| crystal | symmetry | case | theory | remark | work function [eV] |
|---|---|---|---|---|---|
| Mg3Y3IrZn2 intermetallic | P-62m | (10-10) surface, 12.3 Å thick | r²SCAN+SOC | - | 3.03 |
| Au3Ag intermetallic | P6_3/mmc | (0001) surface, 4.8 Å thick | DFT-PBEsol | doubtful | 5.32 |